{"compound": "4H-CSi", "system": "O at an interstitial site, 4H polytype, charge -1, spin 1/2, about Cs symmetry, nucleus: C with 4 Si at 1.86 to 1.87 Å, 1.86 Å from the atom with the most spin, mean of 2 alike", "method": "r2SCAN on HSE06 geometries", "remark": "this charge is never the stable one; probably depends on the cell's size; in a test radical the isotropic part was over 25% off the all-electron value", "¹³C Fermi contact term a [MHz]": 36.0, "axial component b of the carbon-13 hyperfine tensor (A∥ = a + 2b) [MHz]": 0.90}
{"compound": "C", "space_group": "Fd-3m", "system": "As–vacancy pair (As_C–V_C), charge 0, spin 1/2, about C2h symmetry, nucleus: C with 3 C at 1.51 to 1.54 Å and 1 As at 2.01 Å, with the most spin, mean of 4 alike", "method": "r2SCAN on HSE06 geometries", "remark": "in a test radical the isotropic part was over 25% off the all-electron value", "¹³C Fermi contact term a [MHz]": 59.6, "axial component b of the carbon-13 hyperfine tensor (A∥ = a + 2b) [MHz]": 18.0}